{"formula": "LaAg2Si2", "sg": "I4/mmm", "xc": "DFT (r2SCAN)", "absorption of a small sphere in water (400 to 700 nm) [μm²/μm³]": 14, "absorption of a small sphere in water (700 to 1350 nm) [μm²/μm³]": 7.8}
{"formula": "IrLa2O2P2Zr", "sg": "P-4m2", "xc": "DFT (r2SCAN)", "absorption of a small sphere in water (400 to 700 nm) [μm²/μm³]": 8.3, "absorption of a small sphere in water (700 to 1350 nm) [μm²/μm³]": 7.9}
{"formula": "Nb2Au3", "sg": "I4/mmm", "xc": "DFT (r2SCAN)", "absorption of a small sphere in water (400 to 700 nm) [μm²/μm³]": 19, "absorption of a small sphere in water (700 to 1350 nm) [μm²/μm³]": 4.2}
{"formula": "CaLa2Pd9", "sg": "R-3m", "xc": "DFT (r2SCAN)", "absorption of a small sphere in water (400 to 700 nm) [μm²/μm³]": 16, "absorption of a small sphere in water (700 to 1350 nm) [μm²/μm³]": 4.6}
{"formula": "SbSe2Zr2", "sg": "R-3m", "xc": "r2SCAN+rVV10", "absorption of a small sphere in water (400 to 700 nm) [μm²/μm³]": 14, "absorption of a small sphere in water (700 to 1350 nm) [μm²/μm³]": 7.9}
{"formula": "Cu9Mg2Zr", "sg": "R-3m", "xc": "DFT (r2SCAN)", "absorption of a small sphere in water (400 to 700 nm) [μm²/μm³]": 22, "absorption of a small sphere in water (700 to 1350 nm) [μm²/μm³]": 3.0}
{"formula": "Fe4ZnZr", "sg": "F-43m", "xc": "DFT (r2SCAN)", "absorption of a small sphere in water (400 to 700 nm) [μm²/μm³]": 15, "absorption of a small sphere in water (700 to 1350 nm) [μm²/μm³]": 4.4}
{"formula": "BaLaPt2As2", "sg": "P-3m1", "xc": "DFT (r2SCAN)", "absorption of a small sphere in water (400 to 700 nm) [μm²/μm³]": 18, "absorption of a small sphere in water (700 to 1350 nm) [μm²/μm³]": 5.9}